| compound | case | functional | result |
|---|---|---|---|
| wurtzite AlN with 25% Mg and 12.5% Ta on the cation sublattice | (0001) film, in-plane biaxial strain 0%, a single quasi-random Al30Mg12Ta6N48 configuration, best (lowest) unconstrained path found for reversing P in 48 f.u. | r²SCAN+rVV10 | volume per cation site (at the transition state) 22.93 Å³; c/a ratio (at the transition state) 1.590; computed band gap (at the transition state) 2.01 eV |
| monoclinic (P21/c) ZrO2 with Ti on 12.5% of the cation sites | clamped to the polar phase's (001) plane at -2% biaxial strain, in its own lowest orientation, one quasi-random Zr28Ti4O64 cell | r²SCAN+rVV10 | volume per cation site 33.38 Å³; mean in-plane stress (positive if tensile) -8.2 GPa |